{"compound": "near-interfacial oxygen vacancy in the HfO2/Ge(001) system", "system": "0.2 Å into the amorphous HfO2 from interface 2, the lower (001) face of Ge against HfO2, at a site bonded to 2 Ge + 1 Hf", "method": "HSE", "remark": "one site in one model; one charge is only metastable; includes a wider rearrangement of the stack; the carrier is trapped on other atoms nearby; this method missed its lab check", "transition level above valence band of Ge (+1/0) [eV]": -0.65, "transition level below conduction band of Ge (+1/0) [eV]": 1.32, "transition level above valence band of amorphous HfO2 (+1/0) [eV]": 1.13, "transition level below conduction band of amorphous HfO2 (+1/0) [eV]": 4.42}